First-principles data

ordered Cd₀.₂Zn₀.₈O (I4/mmm) by MACE-MPA-0 (machine-learned potential) -> average volume per atom 11 Å³/atom
MgGe2ZnO4 (Pmm2) by rev-vdW-DF2 -> average volume per atom 12 Å³/atom